a-SiO2 surface at a coverage of 4.1 OH/nm², band of the Si-O stretch of OH bonded to Hf and Si (one mode per cell) at the reacting site before the step O-H* + O-HfCl3* → (O)2HfCl2* + HCl (earlier: HfCl4 binds at O-H and loses Cl as HCl), 1.5 nm² cell | r2SCAN+rVV10 (remark: not checked against measurements; one small patch, and a learned potential made the glass) | out-of-plane IR intensity per cell: 12 km/mol
otherwise H-covered Si(001)-2×1, band of the rock of SiH3 bonded to Ge (2 modes per cell) at the reacting site after the step SiH3CH3(g) → SiH3* + CH3* (at neighbouring atoms of two dimers in one row (bare Ge and bare Ge)), 2.4 nm² cell | GGA-PBEsol (remark: not checked against measurements; the product may have lower forms; rough, from few k-points) | in-plane IR intensity per cell (x + y): 14 km/mol